Simulation summary

HfVO<sub>4</sub> in P2<sub>1</sub>, no. 4 by DFT-LDA (remark: doubtful) => formation energy from the elements -3.34 eV atom⁻¹
N3 P1 Zr1 in Amm2 by r²SCAN => CBM effective mass 0.59 m₀
Ir<sub>2</sub>GeSi in P2<sub>1</sub>/m, no. 11 by GGA-PBEsol => crystal density 13.64 g/cm^3, average nearest-neighbor distance 2.432 Å, a-axis lattice constant 5.529 Å, b-axis lattice constant 3.415 Å, c 6.256 Å, angle β between the conventional lattice vectors a and c 90.06 degrees
alpha-tin(II) selenide in Pnma, no. 62 by r2SCAN+rVV10 (remark: without LO-TO splitting) => highest phonon wavenumber at q = 0 (without LO–TO splitting) 193 cm^-1
GeSi5 in P3m1 by GFN1-xTB (tight binding) => single-crystal elastic constant C44 39.33 GPa, Poisson's ratio (Hill) 0.273, Vickers hardness predicted by an empirical model 6.701 GPa, longitudinal sound velocity v<sub>l</sub> (polycrystalline) 7.337 km/s, v<sub>t</sub> (polycrystal) 4.099 km/s, elastic Debye temperature θ<sub>D</sub> 482.5 K
GaAlAsSb in R3m, no. 160 by PET-OMAD-S+D3(BJ) (machine-learned potential) => single-crystal elastic constant C44 28.16 GPa, Poisson's ratio (Hill) 0.281, Vickers hardness predicted by an empirical model 4.826 GPa, longitudinal sound velocity v<sub>l</sub> (polycrystalline) 4.620 km/s, v<sub>t</sub> (polycrystal) 2.550 km/s, elastic Debye temperature θ<sub>D</sub> 290.2 K
MoGe in P2<sub>1</sub>3, no. 198, +2% biaxial strain parallel to (001) by GGA-PBE => cell volume per atom 16.1 Å3/atom
Mn<sub>3</sub>Ni<sub>3</sub>Sn<sub>2</sub> in Amm2, no. 38, +1.2% biaxial strain parallel to (001) by GGA-PBEsol => cell volume per atom 13.2 Å3/atom